Computed values

crystal  symmetry  theory  volume [Å^3/atom]
tetragonal Al5 Mg1 Mn2  I4/mmm, no. 139  DFT (PBEsol)  15